DFT results

* monoclinic InGa₄AlSb₆ (Cm), +1.5% (001) biaxial strain: LDA average volume per atom 29 Å³/atom